K₂MnO₂ (Ibam)
functional: r2SCAN
volume: 17.1 Å3/atom

GdRh₅H₃ (P6̄m2)
functional: r2SCAN
volume: 11.9 Å3/atom

HfOS (P2₁3)
functional: r²SCAN+rVV10
total magnetic moment per atom: 0.00 μB per atom

CsAu2TaTe4 (P2)
functional: r2SCAN
formation energy: -0.53 eV/atom

RaHfO₃ (Pm3̄m)
functional: DD-r²SCANH with spin-orbit coupling
calculated band gap: 5.94 eV

ScCo2Si2 (I4/mmm)
functional: r2SCAN
volume: 13.4 Å3/atom

WNiB₂ (Pnma)
functional: r2SCAN
formation energy: -0.34 eV/atom

BaCuAl4Ge2 (P4/mmm)
functional: r2SCAN
formation energy: -0.39 eV/atom